First-principles data

ordered Cd0.75Hg0.25Te (space group Cm) | Stillinger-Weber (force field) | atomic volume 33.9 Å3/atom